Simulation summary

Calculations on interstitial Ga near the interface of amorphous HfO2 on amorphous InGaZn4O7 (0.1 Å into the amorphous HfO2 from interface 2, bonded to 5 O at charge +3, bonded to 5 O at charge +1) with TASK (remark: one site in one model; one charge is only metastable; the same calculation in HSE06 missed its lab check) yield a defect level (+3/+2) above E_V of a-InGaZn4O7 of 3.58 eV and a defect level (+3/+1) above E_V of a-InGaZn4O7 of 2.49 eV.